DFT (r2SCAN) run on ZnAuRu in P4/nmm finished: quadrupole coupling size (Zn) = 2.13 MHz, highest NQR line (Zn) = 0.639 MHz
r²SCAN+rVV10 run on CaMg5(CO3)(PO4)3(OH) in P-1 finished: mean electron mass = 0.56 m_e